Task: estimate the PBE result for VWSe2Te2 [P3m1, No. 156].
Answer: magnetic moment 0.15 μB per atom